compound, space group, system, functional, remark, result
TiNbSn4, I4/mcm, "neutral Ti vacancy, 24-atom cell, from the pure elements", PET-OMAD-S (machine-learned potential), -, ΔEf 1.65 eV
MgBeCd2Te4, Cm, "(010) surface, 11.0 Å film", BLYP, -, VBM depth below vacuum 5.13 eV
GeSi3, "P31m, No. 157", "neutral Ge vacancy (V_Ge) (site 2 of 2), 72-site supercell, μ_Si at the Si-rich limit", hybrid DFT (HSE06), doubtful: it includes the strain energy of another functional's geometry, ΔEf 4.20 eV
HfSe3, P21/m, "C substituting for Se (site 1 of 3), 1 in 24", rVV10, "doubtful: the average over energy may be far from the value at the Fermi level itself, and can even change the other way", electronic density of states near the Fermi level (within about 0.4 eV) 0.149 states/eV per atom
Ti6CoNi2Pd3, "Cmmm, No. 65", -, EAM (force field), doubtful: it relaxed to a cell whose proportions differ from the given one's by over 8%, cell volume per atom 15.4 A^3/atom
SnPtS4, "P3m1, No. 156", "neutral antisite S on the Pt sublattice (S_Pt), 24-atom supercell", rev-vdW-DF2, -, mean outward NN displacement Δr around the defect 0.084 Å; largest host-atom relaxation distance 0.108 Å
Ba2Au2Al6Si3, "I4mm, No. 107", "Cd substitutional on Al (Cd_Al) (next to 1 Al and 4 Au), 1 of 12 replaced", hybrid DFT (HSE06), -, substitution energy E_sub 0.57 eV
NaIn2I3(001) slab, "Immm, No. 71", thickness t = 21.5 Å, PET-OMat-S (machine-learned potential), -, surface energy γ 0.09 J/m²
Mn2VS4(001) slab, "C2/m, No. 12", thickness t = 10.4 Å, hybrid DFT (HSE06), -, net spin moment 1.29 μB/atom
Si2S, "P2_1/m, No. 11", -, BEEF-vdW, -, Voigt–Reuss–Hill shear modulus 21.14 GPa; Hill-averaged Young's modulus 51.35 GPa; polycrystalline Poisson's ratio ν (Hill average) 0.214
V14PdIr, "Pm-3m, No. 221", -, hybrid DFT (HSE06), -, theoretical bandgap 0.00 eV
LiBeN, "P2_1/c, No. 14", "P substitutional on N (P_N), 1 of 16 replaced", r2SCAN+D3(BJ), -, theoretical maximum gap around the Fermi energy 2.823 eV; theoretical HOMO-LUMO energy gap ΔEHL 2.823 eV
SrCaGa4, F-43m, "neutral Sr vacancy, 48-atom cell", DFT (r2SCAN), -, mean outward NN displacement Δr around the defect -0.063 Å; largest host-atom relaxation distance 0.361 Å
Be2GeSiAs2P2, "P1, No. 1", -, DFT (r2SCAN), -, electron effective mass m* 0.31 m₀
WMo2SSe5, "Cm, No. 8", -, r2SCAN+rVV10, -, average distance between Se and its 3 nearest neighbours 2.530 Å
BaLa2SnO6(001) slab, "P2_1/c, No. 14", thickness t = 4.4 Å, hybrid DFT (HSE06), -, surface energy γ 1.30 J/m²